First-principles data

reaction Rh(CH2CHCHCH2)(Cp)* → Rh(Cp)* + CH2CHCHCH2* on Rh(211) precovered with 7.9 NH per nm², in-plane cell area 1.78 nm²; RPBE//rev-vdW-DF2 (remark: the reactant is unbound in this method, so this means little); activation energy from the adsorbed reactant: 2.05 eV